HSE06 ΔSCF on r2SCAN geometries run on diamond (carbon), substitutional magnesium impurity complexed with a substitutional tin impurity (MgC–SnC), charge 0, atom: Mg with 9 C at 1.84 to 2.07 Å and 1 Sn at 2.26 Å, part of the defect (remark: such values missed their lab check, which had only other elements; one k-point can split like atoms by about 0.3 eV; the frozen core may make Mg's shifts 10 to 20% too large) finished: Mg 2p XPS chemical shift vs. Mg on the C site (q = -2) = 5.07 eV